GaSb [F4̄3m, cubic], Be interstitial at the Ga-core 90° Shockley partial dislocation, Burgers vector 1/6⟨112⟩, line along ⟨110⟩, glide plane (111), core structure: glide set, with the double-period reconstruction, one defect per 17.3 Å of line | HSE06 on r2SCAN geometries (remark: the same calculation in r2SCAN missed its lab check in Si; the core shifts or is rebuilt, so it depends on the defects' spacing; an electronic state is unsure) | binding energy to the dislocation in charge state 0 (positive = attractive) 0.61 eV
inward diffusion of B at the Nb(110) surface, 1.6 B atoms/nm², from its most stable site up to 2.15 Å deep to that 2.15 to 4.3 Å deep | BEEF-vdW + harmonic transition-state theory on rescaled rev-vdW-DF2 geometries and vibrations (remark: not checked against measurements) | decimal logarithm of the rate constant k in reciprocal seconds at 200 °C -1.3 | decimal logarithm of the rate constant k in reciprocal seconds at 300 °C 1.2 | decimal logarithm of the rate constant k in reciprocal seconds at 400 °C 3.0